Crystal  Case  Method  new Zn-P bond length in the product [angstrom]  new C-In bond length in the product [angstrom]
clean InP(110)  reaction Zn(C2H5)2(g) → ZnC2H5* + C2H5* (dissociative adsorption; ZnC2H5 goes to the P atom and C2H5 to the In atom) at two bonded surface atoms (bare In and bare P), 1.47 nm² cell  r2SCAN+rVV10  2.23  2.19